[r²SCAN] SrMg4Ni in Pmma, orthorhombic: Ni 3d orbital occupancy per atom = 9.2, barycentre of the filled part of the Ni 3d band referenced to the Fermi energy = -1.43 eV